Calculated properties

We ran r2SCAN on the (210) face of TaNb2B2 [P4/mbm, #127] and found that its electron work function is 4.45 eV.

We ran r2SCAN on Fe9Al3S16 [P-4m2] and found that its formation energy is -0.68 eV per atom.

We ran PBEsol on Hf5Si3 [I4/mcm, #140] and found that its bulk modulus B_0 is 147 GPa.

When TlBaMg3V3O12 [Imma, #74] is calculated with HSE06, the maximum directional lattice thermal conductivity κ_lat at room temperature with the HSE06 hybrid functional is 1.63 W/(m K).